Computed values

PET-OMat-S (machine-learned potential) run on Ta2RhPd (P4/mmm) finished: bulk elastic modulus = 209 GPa
HSE06 run on Sc₂Hf₂BiSb (I4mm, #107) finished: lowest optical-branch frequency at the BZ center (negative for an imaginary mode) = 75.30 cm-1
r2SCAN run on Ag₅Zn (P6̄m2, #187) finished: electrical resistivity at 300 K = 3.7 μΩ cm
PBEsol run on Ca₄SnPbTe₆ (C2/m, #12) finished: average electronic part of the relative permittivity = 11.31, zero-frequency electronic refractive index (directional average) = 3.363
r2SCAN run on Lu₄CS₂ (Cmmm, #65) finished: electrical resistivity at 300 K = 28.0 μΩ cm
r2SCAN run on Sc₃Co₆In₂Ga (C2/m, #12) finished: lowest optical-branch frequency at the BZ center (negative for an imaginary mode) = 99.34 cm-1
vdW-DF-cx run on NbFeCoSi (F4̄3m, #216) finished: DOS near EF (about ±0.2 eV) = 0.327 states/eV per atom, average vF = 2.489 10⁵ m/s, degree of spin polarisation around EF = 85.60 %, largest atomic spin magnetic moment = 1.095 μ_B
SG4 run on Ti5MoC3N3 (P3m1) finished: volume = 9.6 Å³/atom